First-principles data

Compound; Space group; System; Theory; Remark; Theoretical band gap [eV]; observed
NiWSb2; P63/mmc; -; optB86b-vdW; -; 0.00; -
Ba2BiSbO6; R-3; +1% biaxial strain in the (0001) plane; GW (G0W0@HSE06); -; 3.36; -
Ni4Pt4Cu; I4/mmm; ε_biax = +1.5% in the (110) plane; PBEsol; -; 0.00; -
β-cristobalite-type GeO2; I-42d; -; B3PW91; -; 6.02; GeO2 (amorphous): optical gap = 5.63 eV
LaZnGa; P63/mmc; -; HISS; -; 0.00; -
Zn5Se4Te; R3m; -; MN12-SX; -; 1.39; -
HfTiZr4Si4; P4/m; -; PBEsol; -; 0.00; -
double perovskite Sr2AlTaO6; Fm-3m; -; TPSSh; -; 4.59; -
Cd3GeS3Te; Amm2; -3% biaxial strain in the (001) plane; r2SCAN; -; 1.11; -
SrMn2Te3; P-3m1; -; HSE06; not the ground state; 1.13; -
Ge3SnSe2Te2; P4/mmm; -; AM05; -; 0.00; -
V3MnGa2C2; P3m1; -; PBEsol+DMFT; -; 0.00; -
Ti9Al3CN2; P-3m1; -; PBEsol; -; 0.00; -
Ta2Sn2S7Se; P3m1; under 2 GPa; HSE12s; -; 0.00; -
ScCoSiC; Pmc21; -; PBEsol; -; 0.00; -
BaYBi; I4/mmm; -; LAK; -; 0.00; -
Hf3Si; I-4; -; HSE06; -; 0.00; -
Na2TeCl4Br2; I4/mmm; -; HSE06; -; 2.91; -
Ti3NbW2Ag2; Pmm2; under 3 GPa; r2SCAN; -; 0.00; -
CoNiAl2; Fm-3m; -; SCAN; -; 0.00; -
Sr2ZrPbO6; Pmna; -; r2SCAN; -; 1.49; -
Cd2HgZnTe4; Cm; -; HSE06; -; 1.13; -
TiPd2Ag4; C2/m; uniaxial strain ∥ [010]: +1%; PBEsol; -; 0.00; -
Np2Rh2In; P4/mbm; -; rVV10; -; 0.00; -
K3Na2AuO2Te; P-4m2; ε_biax = -2% in the (001) plane; r2SCAN; -; 1.77; -
Mg2AsN3; Cmc21; +3.38% [100]/[001] shear strain; HSE06; -; 4.14; -
rocksaline MgMoN2; -; ε_biax = +3% in the (0001) plane; PBEsol; -; 0.23; -
Ge13C3; R3m; -; r2SCAN; -; 0.00; -
AuBi3O6; P2/m; -; B3LYP; -; 2.70; -
NbVI6; P-31m; -; r2SCAN; doubtful: the gap is so narrow that the bands may be crossed or inverted; 0.05; -
Ge2S3Te; P3m1; -; rev-vdW-DF2; -; 0.00; -
Hg2Zn2S3Te; R3m; +1% equibiaxial strain in (11-20), other strain components zero; HSE06; -; 0.00; -